DFT results

Crystal  Space group  Case  Functional  Remark  Result  measured
YAgZn$_2$  Fm$\bar{3}$m  -  r²SCAN  -  cell volume per atom 18.3 Å³/atom  -
Y$_2$CuSn  P4/mmm  in the unit cell of Y$_2$AgSn  LDA (VWN)  -  electronic density of states near the Fermi level (within about 0.2 eV) 0.944 states/eV per atom; mean Fermi velocity ⟨v$_F$⟩ 2.884 10⁵ m/s  -
InScAlN$_3$  C2/m  -  GGA-PBEsol  -  elastic-constant Debye temperature T$_D$ 703.0 K  -
Ru$_2$AgGa$_4$  I4/mmm  -  HISS+SOC  -  electronic density of states near the Fermi level (within about 0.2 eV) 0.266 states/eV per atom  -
GaIn$_2$B$_2$N$_5$  Cm  -  r2SCAN+D3(BJ)  -  effective mass of electrons 0.22 m_e  -
ScCoFeGe$_2$  I$\bar{4}$m2  (001) plane strained biaxially by -0.75%  r²SCAN  -  softest optical mode frequency at q = 0 (negative if unstable) 136.7 cm⁻¹  -
Ga$_5$P$_4$As  R3m  -  GGA-PBEsol  -  calculated minimum direct energy gap 1.282 eV  GaP0.8As0.2 (alloy, F-43m): smallest direct gap 2.44 eV (polycrystal, 1e+17 carriers per cm³, 300 K, electroreflectance)
In$_3$AlAsSb$_3$  R3m  -  MACE-MPA-0 (machine-learned potential)  -  softest optical mode frequency at q = 0 (negative if unstable) 30.30 cm⁻¹  -
Rh$_2$PdSn  I4/mmm  -  r²SCAN  -  cell volume per atom 15.4 Å³/atom  -
BaCaSe$_6$  Amm2  -  HSE  -  calculated bandgap 1.01 eV  -
Mn$_2$CdZnO$_4$  I$\bar{4}$2m  -  GGA-PBEsol  not the ground state  electronic density of states near the Fermi level (within about 0.2 eV) 0.211 states/eV per atom; spin polarisation near the Fermi level 85.42 %; largest single-site spin moment (m$_{max}$) 4.012 Bohr magnetons  -
Ir$_3$Si  P4/mmm  -  MACE-MPA-0 (machine-learned potential)  -  bulk elastic modulus 333 GPa  -
BaCuBSe$_3$  C2/m  -  HSE  -  smallest first-neighbour distance of barium 3.321 angstrom; distance from barium to the furthest atom in its first coordination sphere 4.172 angstrom  -
LiBeP  P4/nmm  under uniaxial strain of +1.5% in the [001] direction, other dimensions fixed  GGA-PBEsol  -  hole effective mass m$_h$* harmonically averaged over directions 0.355 m_e; energy relative to the unstrained structure 0.843 meV atom⁻¹; axial stress under uniaxial loading (tensile positive) 1.668 GPa  -
CsRbLi$_2$I$_4$  Imm2  (100) plane strained biaxially by -2%  GGA-PBEsol  -  cell volume per atom 38.7 Å³/atom  -
gallium oxide  R3m  -  r²SCAN  -  G$_H$ 83.51 GPa; polycrystalline Young's modulus (Hill) 221.5 GPa; E − E(C2/m) 82.54 meV atom⁻¹; Poisson's ratio (Voigt–Reuss–Hill average) 0.326; longitudinal wave velocity of the polycrystalline aggregate 7.308 km s⁻¹  Ga2O3 (β, C2/m): shear modulus 88 GPa (single crystal), Young's modulus 228 GPa (Voigt average from measured single-crystal stiffnesses), Poisson's ratio 0.295 (single crystal)
Hg$_4$SSe$_2$Te  C2/m  -  GGA-PBEsol  without LO-TO splitting  ω$_{max}$(Γ) 171 cm⁻¹  -
AgAlSTe  I2$_1$2$_1$2$_1$  in the unit cell of AgGaSTe  HISS  -  calculated minimum direct energy gap 2.495 eV  -
CrRh$_4$CuGa$_2$  P4/mmm  -  GGA-PBEsol  -  magnetization M 0.00 μB/atom  -
strontium titanate  P2$_1$/m  uniaxial [001] strain of +1.5%  AM05  -  calculated minimum direct energy gap 4.082 eV  unstrained SrTiO3 (Pm-3m): smallest direct gap 3.74 eV (photoelectrolysis quantum efficiency)
ScAlN$_2$  P3m1  uniaxial [11$\bar{2}$0] strain of -1.5%  DD-PBE0  -  calculated bandgap 4.44 eV  -
Ca$_3$CdO$_4$  Cmmm  -  SG4  -  average high-frequency dielectric constant 4.305; directionally averaged long-wavelength refractive index 2.075  -
Sc3Ti3Ru2Al4  I4/mmm  +6.75% shear strain between [100] and [001]  r2SCAN+D3(BJ)-ATM  -  electronic density of states near the Fermi level (within about 0.4 eV) 0.694 states/eV per atom; energy relative to the unstrained structure 20.68 meV atom⁻¹; τ 6.023 GPa  -
molybdenum diphosphide  C2/m  (001) plane strained biaxially by -3%  HSE  -  energy relative to the unstrained structure 35.22 meV atom⁻¹; average in-plane stress (tensile positive) -13.92 GPa  -